First-principles data

crystal  space group  theory  result
monoclinic RbIBr₂  P2₁/m  r2SCAN meta-GGA  electronic permittivity 3.92
monoclinic KY(TeO₃)₂  P2₁/c  r2SCAN meta-GGA  density 4.62 g/cm³; energy above competing phases 23 meV/atom; cohesive energy 4.67 eV/atom
tetragonal RbPtTl₄Se₂  P4/mmm  DFT (PBEsol)  lowest optical vibration at Γ 27 cm⁻¹; highest vibration at Γ, without the longitudinal shift 128 cm⁻¹; frequency of Rb in step with its own copies 39 cm⁻¹
Pb2SnF6  Pnma  r²SCAN+rVV10  volume 15.9 Å³/atom